Simulation summary

1. Ga8SnGeO16 [P-1], -3% biaxial strain in the (010) plane: PBEsol+D3 (remark: doubtful) directionally averaged hole effective mass (harmonic mean) 2.940 m_e
2. o-hafnium oxide [Pca2₁]: r2SCANh theoretical direct band gap 6.072 eV [observed: HfO2 (phase not stated): smallest direct gap 5.9 eV]